Crystal; Case; Method; Remark; log10 of the Eyring rate constant per bond (s⁻¹) at 80 °C and 1 M etchant
oxidation of the Ge–Ge bond in the germanium cluster model Ge(OH)3–GeH3 by ClO⁻ in aqueous solution; 3 extra explicit waters, c(etchant) = 1 mol/L, oxidation in one step; PBE0-D3(BJ)/SMD//B3LYP-D4; "this method missed its lab check; the change with temperature is unreliable; only the oxidant's O transfer was searched, and its Cl transfer may be much faster; ωB97M-V's barriers for Ge and SiGe are far above those from measured etch rates"; 1.1